Computed values

disordered hcp Ru0.917Al0.083 solid solution sheared by half of 1/3[1-100] across (0001), no solute redistribution | r2SCAN meta-GGA (remark: not checked against measurements; this method probably overstates the magnetism) | GSF energy: 802 mJ/m²
the midpoint of the slip by 1/6[11-2] on (111) in a random fcc Cu0.833Ga0.167 alloy, without segregation | PBEsol on r2SCAN geometries (remark: not checked against measurements) | GSF energy: 133 mJ/m²
random bcc Mo0.5Ta0.5 at a shear displacement of b/2 on the (110) plane (b = 1/2[1-11]), no solute redistribution | PBEsol on r2SCAN geometries (remark: not checked against measurements) | GSF energy: 1329 mJ/m²
random bcc Mo0.75Nb0.25 at a shear displacement of b/2 on the (110) plane (b = 1/2[1-11]), no solute redistribution | r2SCAN meta-GGA (remark: not checked against measurements) | GSF energy: 1570 mJ/m²
disordered hcp Ru0.917Ta0.083 solid solution sheared by half of 1/3[1-100] across (0001), no solute redistribution | PBEsol on r2SCAN geometries (remark: not checked against measurements) | GSF energy: 864 mJ/m²
midway position of the rigid shift by 1/6[11-2] across (111) in a random face-centred cubic Ir0.25Rh0.75 alloy, no solute redistribution | RPBE on r2SCAN geometries (remark: not checked against measurements) | GSF energy: 484 mJ/m²
disordered hcp Ru0.667Rh0.333 solid solution sheared by half of 1/3[1-100] across (0001), no solute redistribution | r2SCAN meta-GGA (remark: not checked against measurements) | GSF energy: 780 mJ/m²
random bcc W0.917Ti0.083 at a shear displacement of b/2 on the (110) plane (b = 1/2[1-11]), no solute redistribution | PBEsol on r2SCAN geometries (remark: not checked against measurements) | GSF energy: 1875 mJ/m²
midway position of the rigid shift by 1/6[11-2] across (111) in a random face-centred cubic Al0.833Zn0.167 alloy, no solute redistribution | PBEsol on r2SCAN geometries (remark: not checked against measurements) | GSF energy: 156 mJ/m²
random bcc W0.5Mo0.5 at a shear displacement of b/2 on the (110) plane (b = 1/2[1-11]), no solute redistribution | RPBE on r2SCAN geometries (remark: not checked against measurements) | GSF energy: 1548 mJ/m²